When a (110)-oriented surface of BaSr2SnO [P4/mmm] (a half-occupied layer of Sr termination above BaSnO) is calculated with r²SCAN+rVV10, the workfunction is 1.95 eV.